{"formula": "rhombohedral Ca3SiO5", "sg": "R3m", "case": "electrons", "xc": "r2SCAN + SOC", "maximum PF/τ at room temperature [×10¹⁰ W/(m K² s)]": 2.9, "maximum PF/τ at 600 K [×10¹⁰ W/(m K² s)]": 8.0, "maximum PF/τ at 900 K [×10¹⁰ W/(m K² s)]": 14}